DFT results

1. RbCr2OSe2 [P4/mmm]: r2SCAN+rVV10 maximum local magnetic moment 2.64 Bohr magnetons, saturation magnetic polarisation Js 0.00 T, abs(P(EF)) 0.0 %, E(lowest non-FM order) − E(FM) -98 meV per magnetic atom
2. PdF2 [P-1]: DFT (r2SCAN) maximum local magnetic moment 1.30 Bohr magnetons, saturation magnetic polarisation Js 0.00 T, E(lowest non-FM order) − E(FM) -114 meV per magnetic atom